DFT results

## WC-type niobium(III) nitride (No. 187), tin-on-niobium substitution (Sn_Nb), 1 in every 18 substituted
DFT-PBEsol results
electronic density of states near the Fermi level (within about 0.4 eV): 0.251 states/eV per atom

## (112̄0) La₃As₂S surface (No. 164), 12.8-Å-thick slab
PET-MAD-S 1.6 (machine-learned potential) results
specific surface energy: 1.2 J/m2

## tetragonal trilead tetraoxide, niobium-on-lead substitution (Nb_Pb) (6-fold site), 1 in every 12 substituted
DFT-HSE06 results
remark: doubtful: it includes the strain energy of another functional's geometry
substitution energy E_sub: -6.3 eV

## Zn₂Pd₅Si (No. 55), copper-on-zinc substitution (Cu_Zn), 1 in every 8 substituted
DFT-HSE06 results
electronic density of states near the Fermi level (within about 0.4 eV): 0.205 states/eV per atom

## delafossite CuInO2 (R-3m), Na substituting for Cu, 1 in 13
PET-OMat-S (machine-learned potential) results
substitution energy E_sub: -1.4 eV

## WVTi₃C₅ (No. 160), neutral vanadium vacancy defect (Va_V), pure-element reservoirs, 40-atom supercell
SevenNet-0 (machine-learned potential) results
formation energy E_f: 4.4 eV

## (1 0 0) CrK₂FrO₄ surface (No. 121), 6.4-Å-thick slab
DFT-r2SCAN results
net magnetization: 0.1 μB per atom

## CuFr₂F₆ (No. 225)
rVV10+U results
spin polarization near the Fermi level: 33.39 %
largest atomic spin magnetic moment: 0.725 μB

## CuLi₂AsS₄ (No. 121), chlorine-on-sulfur substitution (Cl_S), 1 in every 20 substituted
DFT-HSE06 results
substitution energy E_sub: -0.4 eV

## (0 1 0) AgMgCl₃ surface (No. 11), 13.0-Å-thick slab
BEEF-vdW results
electron affinity (EA): 3.7 eV

## manganese aluminum, (100) slab, thickness ≈ 8 Å, indices referred to the ordered cell, In substituted for the outermost Al
DFT (LDA) results
electronic density of states near the Fermi level (within about 0.2 eV): 0.751 states/eV per atom
spin polarization near the Fermi level: -9.80 %
largest atomic spin magnetic moment: 2.283 μB

## pyrite-type PbO2 (Pa-3)
DFT-r2SCAN results
E_form: -1.0 eV/atom
experimental value: PbO2 (tetragonal, P42/mnm): formation enthalpy = -277.4 kJ/mol (298 K)

## Ni3Ge2 (R-3m), (0001) surface, 12.2 Å film
HISS results
WF: 4.8 eV

## Rh₆SrSb₃As (No. 187)
rMGGAC results
electronic density of states near the Fermi level (within about 0.4 eV): 0.457 states/eV per atom

## (0 0 1) ZnNi₈Ir₂ surface (No. 12), 10.9-Å-thick slab
optB88-vdW results
WF: 4.7 eV

## alpha-dilithium oxide, hydrogen-on-oxygen substitution (H_O), 1 in every 16 substituted
DFT-r2SCAN results
remark: doubtful
change in average atomic volume: 2.219 %

## YSi2 (P6/mmm), Cu substituting for Si, 1 in 16
optB88-vdW results
remark: doubtful: it includes the strain energy of another functional's geometry
substitution energy E_sub: -1.7 eV

## (1 1 0) PtSr₂H₆ surface (No. 64), 5.1-Å-thick slab
N12-SX results
calculated smallest direct gap: 3.501 eV

## (1 1 0) BiNa₂Cs surface (No. 225), 5.7-Å-thick slab
DFT-PBEsol results
valence band maximum below the vacuum level: 2.1 eV

## InCu₄Pd (No. 216), neutral palladium-on-indium antisite (Pd_In), 24-atom supercell
DFT-HSE06 results
electronic density of states near the Fermi level (within about 0.4 eV): 0.284 states/eV per atom

## SnWS₄ (No. 12), 2D sheet, 1-layer-thick film
r2SCAN+D3(BJ) results
average nearest-neighbour interatomic distance: 2.446 Å
thickness d from the bottommost to the topmost atom: 3.109 Å
unit-cell edge length a: 3.357 Å
lattice parameter b: 6.251 Å

## Sc₂NO (No. 166), tungsten-on-scandium substitution (W_Sc), 1 in every 26 substituted
optB88-vdW results
electronic density of states near the Fermi level (within about 0.4 eV): 0.269 states/eV per atom

## Ni₂IrSc₄ (No. 166), neutral scandium vacancy defect (Vac_Sc) (7-fold site), pure-element reservoirs, 28-atom supercell
DFT-PBEsol results
formation energy E_f: 3.1 eV

## Ag₂Au (No. 189), palladium-on-gold substitution (Pd_Au) (site 1 of 2), 1 in every 9 substituted
PET-MAD-S 1.6 (machine-learned potential) results
substitution energy E_sub: -0.2 eV